DFT results

Q: What does r2SCAN+rVV10 give for K$_{4}$CeY$_{3}$Se$_{8}$ (potassium cerium yttrium selenide) (space group R$\bar{3}$m)?
A: The other spins edge below the valence band top is 1.48 eV and the other spins edge above the conduction band bottom is 0.04 eV.

Q: What does r2SCAN+U give for CsTi3Si2O(PO4)6 (space group C2/c)?
A: The other spins edge below the valence band top is 2.92 eV and the other spins edge above the conduction band bottom is 0.02 eV.